First-principles data

Q: What does r2SCANh give for YAl2N3 (No. 156)?
A: The computed direct gap Eg,dir is 3.782 eV.

Q: What does GGA-PBEsol give for ScInGa2O6 (No. 156) (+1% equibiaxial strain in (0001), other strain components zero)?
A: The average nearest-neighbour interatomic distance is 2.027 Å, the shortest Sc–neighbor distance in the first coordination shell is 1.933 Å and the longest Sc–neighbour distance in the first coordination sphere is 2.141 Å.